We ran r2SCAN on TaZn in P4/mmm, tetragonal and found that its Bader volume averaged over Ta sites is 17.0 Å3 and its Bader volume averaged over Zn sites is 14.9 Å3.